DFT results

Crystal & Space group & Case & Theory & Remark & H − H(Imma) [meV atom⁻¹] \\
\hline
rhombohedral perovskite lanthanum aluminate & - & P = 2 GPa & PET-OMAD-S (machine-learned potential) & - & -0.310 \\
SnSi2 & I4/mmm, tetragonal & P = 3 GPa & PW91 & doubtful: it includes the strain energy of another functional's geometry & 206.6 \\